Calculated properties

The (110) surface of Ti4Ru5Sn (P4/mmm) (6.5 Å film) was studied in DFT-r2SCAN, where its mean nearest-neighbour distance equals 2.578 Å, its z_max − z_min of the slab's atomic positions equals 5.374 Å and its shortest interatomic distance equals 2.535 Å.

ZrNiBi (F-43m) was studied in BEEF-vdW, where its D(E) averaged from about 0.4 eV below to about 0.4 eV above EF equals 0.734 states/eV per atom.